Computed values

We ran BEEF-vdW on rev-vdW-DF2 geometries on an ordered monolayer of the carboxylic acid C9H18O2 (R-COOH → RCOO* + H*, R = octyl, H* on a surface anion) on clean GaN(10-10) (2.43 molecules per nm², 2 per cell) (remark: this kind of calculation missed its lab check; such changes were mostly too negative) and found that its change in work function on coating (the step in the vacuum level, with no band bending) is -1.10 eV.
When an ordered monolayer of the phosphonic acid C8H19O3P (R-PO(OH)2 → RPO3H* + ½ H2, R = octyl) on bare Ti(0001) (4.49 molecules per nm², 1 per cell) is calculated with BEEF-vdW on rev-vdW-DF2 geometries (remark: this kind of calculation missed its lab check; r2SCAN+rVV10's magnetism here may be an artefact; such changes were mostly too negative; without spin, though the layer may be magnetic), the change in work function on coating is -2.05 eV.
We ran rev-vdW-DF2 on an ordered monolayer of the phosphonic acid C6H7O3P (R-PO(OH)2 → RPO3H* + ½ H2, R = phenyl) on bare Rh(111) surface (4.6 molecules per nm², 2 per cell) (remark: this kind of calculation missed its lab check; such changes were mostly too negative) and found that its change in work function on coating is -2.38 eV.
When an ordered monolayer of the amine C4H11N (R-NH2 → RNH2*, R = butyl) on bare Ru(10-10) surface (3.49 molecules per nm², 2 per cell) is calculated with rev-vdW-DF2 (remark: this kind of calculation missed its lab check; such changes were mostly too negative), the change in work function on coating is -2.62 eV.
We ran optB88-vdW on rev-vdW-DF2 geometries on an ordered monolayer of the phosphonic acid C8H19O3P (R-PO(OH)2 → RPO3H* + ½ H2, R = octyl) on bare CoSi2(111), ending in a Si-Co-Si trilayer (3.28 molecules per nm², 2 per cell) (remark: this kind of calculation missed its lab check; such changes were mostly too negative; noisy by about 0.05 eV; includes a rearrangement of the surface) and found that its change in work function on coating is -2.32 eV.
We ran optB88-vdW on rev-vdW-DF2 geometries on an ordered monolayer of the carboxylic acid C3H6O2 (R-COOH → RCOO* + ½ H2, R = ethyl) on bare Al(111) surface (4.15 molecules per nm², 2 per cell) (remark: this kind of calculation missed its lab check; such changes were mostly too negative; noisy by about 0.05 eV; a thicker slab binds a little more weakly) and found that its change in work function on coating is -1.58 eV.
When an ordered monolayer of the silanetriol C10H7F17O3Si (O-H* + R-Si(OH)3 → O-Si(OH)2R* + H2O, R = 1H,1H,2H,2H-perfluorodecyl) on hydroxylated monoclinic HfO2(001) surface carrying 7.6 bridging OH per nm² (2.53 molecules per nm², 2 per cell) is calculated with optB88-vdW on rev-vdW-DF2 geometries (remark: this kind of calculation missed its lab check; such changes were mostly too negative; the silanes aren't cross-linked), the change in work function on coating (the step in the vacuum level, with no band bending) is 0.42 eV.
When an ordered monolayer of the aminosilane C16H37NSi (O-H* + R-SiMe2(NMe2) → O-SiMe2R* + HNMe2, R = dodecyl) on 4H-SiC(0001), with one OH on each top Si atom (3.05 molecules per nm², 1 per cell) is calculated with BEEF-vdW on rev-vdW-DF2 geometries (remark: this kind of calculation missed its lab check; on the hexagonally stacked one of this polytype's two terraces; such changes were mostly too negative; the uncoated slab has two close forms, which differ in work function; the reference surface relaxed to a lower form), the change in work function on coating (the step in the vacuum level, with no band bending) is -0.40 eV.
When an ordered monolayer of the phosphonic acid C10H6F17O3P (R-PO(OH)2 → RPO3H* + H*, R = 1H,1H,2H,2H-perfluorodecyl, H* on a surface anion) on bare wurtzite ZnO(10-10) (1.99 molecules per nm², 1 per cell) is calculated with r2SCAN+rVV10 on rev-vdW-DF2 geometries (remark: this kind of calculation missed its lab check; such changes were mostly too negative), the change in work function on coating (the step in the vacuum level, with no band bending) is 0.53 eV.
When an ordered monolayer of the phosphonic acid C18H39O3P (R-PO(OH)2 → RPO3H* + ½ H2, R = octadecyl) on bare Co(0001) surface (3.17 molecules per nm², 1 per cell) is calculated with r2SCAN+rVV10 on rev-vdW-DF2 geometries (remark: this kind of calculation missed its lab check; such changes were mostly too negative), the change in work function on coating is -1.17 eV.
When an ordered monolayer of the thiol C11H24S (R-SH → RS* + ½ H2, R = undecyl) on clean RuAl(110) (3.19 molecules per nm², 2 per cell) is calculated with BEEF-vdW on rev-vdW-DF2 geometries (remark: this kind of calculation missed its lab check; r2SCAN+rVV10's magnetism here may be an artefact; such changes were mostly too negative), the change in work function on coating is -0.94 eV.
When an ordered monolayer of the amine C6H7N (R-NH2 → RNH2*, R = phenyl) on bare AlN(10-10) (4.32 molecules per nm², 2 per cell) is calculated with r2SCAN+rVV10 on rev-vdW-DF2 geometries (remark: this kind of calculation missed its lab check; such changes were mostly too negative; protons moved, so the layer isn't quite the equation's product), the change in work function on coating (the step in the vacuum level, with no band bending) is -0.42 eV.
We ran r2SCAN+rVV10 on rev-vdW-DF2 geometries on an ordered monolayer of the alcohol C18H38O (R-OH → RO* + H*, R = octadecyl, H* on a surface anion) on clean (1-102) facet of α-phase Al2O3 (2.74 molecules per nm², 2 per cell) (remark: this kind of calculation missed its lab check; such changes were mostly too negative) and found that its change in work function on coating (the step in the vacuum level, with no band bending) is -0.57 eV.
We ran rev-vdW-DF2 on an ordered monolayer of the carboxylic acid C19H38O2 (R-COOH → RCOO* + H*, R = octadecyl, H* on a surface anion) on pristine (010) surface of β-Ga2O3 (1.46 molecules per nm², 1 per cell) (remark: this kind of calculation missed its lab check; such changes were mostly too negative) and found that its change in work function on coating (the step in the vacuum level, with no band bending) is -1.28 eV.
When an ordered monolayer of the carboxylic acid C9H18O2 (R-COOH → RCOO* + ½ H2, R = octyl) on bare Pt(111) surface (4.28 molecules per nm², 2 per cell) is calculated with rev-vdW-DF2 (remark: this kind of calculation missed its lab check; such changes were mostly too negative), the change in work function on coating is -2.08 eV.
When an ordered monolayer of the sulfonic acid C12H26O3S (R-SO3H → RSO3* + ½ H2, R = dodecyl) on bare Ta(110) surface (5.21 molecules per nm², 2 per cell) is calculated with optB88-vdW on rev-vdW-DF2 geometries (remark: this kind of calculation missed its lab check; such changes were mostly too negative; noisy by about 0.05 eV; its size may be too small, as electrons may leak into the layer), the change in work function on coating is -3.08 eV.